Simulation summary

Calculations on Mg2TiGeO6 (R3) with RPBE (remark: doubtful: it includes the strain energy of another functional's geometry) yield a formation energy referenced to the R-3 phases of MgGeO3 and MgTiO3 of 23.38 meV atom⁻¹.